Simulation summary

the gas-phase dissociative electron attachment e⁻ + CoCp(N2) → CoCp⁻ + N2 by r²SCAN-D4//ωB97X-D3(BJ) (remark: not checked against measurements; a structure keeps a stray imaginary mode) => 0 K thermochemical threshold energy 0.59 eV